DFT results

rev-vdW-DF2 gives Si2Cl6 adsorbed on O-precovered (14.8 nm⁻²) Si-terminated Mo3Si(110) (1.35 nm² of surface per periodic cell) (remark: the surface itself rearranges; the layer rearranges into a lower form than its reference; the layer has a lower arrangement that the search missed) a max. Cl-Si bond length (adsorbate) of 2.05 angstrom and a Si–Si bond length in the adsorbate of 2.34 angstrom.

rev-vdW-DF2 predicts that adsorbed SiCl4 on the Ni-terminated δ-phase Ni2Si(100) slab (lattice parameters b < a < c) with a preadsorbed CO coverage of 5.7 nm⁻² (1.05 nm² of surface per periodic cell) has a max. Cl-Si bond length (adsorbate) of 2.05 angstrom.

rev-vdW-DF2 predicts that SiHCl3 adsorbed on Ni/Si-terminated NiSi(111) precovered with 1.9 (Cp) per nm² (1.54 nm² cell) has a max. Cl-Si bond length (adsorbate) of 2.06 angstrom and a length of the Si–H bond in the adsorbed state of 1.48 angstrom.